Q: What does HSE06 on r²SCAN geometries give for an O atom (bonded to 1 In, 1 Ga and 2 Zn; 2.69 Å from the defect) at an O vacancy (charge +2; the missing O was bonded to 1 In, 1 Ga and 1 Zn; nearest metals Ga at 1.8 Å, Zn at 1.8 Å, In at 2.2 Å, Zn at 2.8 Å and Zn at 3.3 Å) in amorphous InGaZnO4 of low density (5.53 g/cm³) (remark: such values missed their lab check; a learned potential made the glass)?
A: The ¹⁷O quadrupole coupling C_Q (eQV_zz/h) is -3.23 MHz.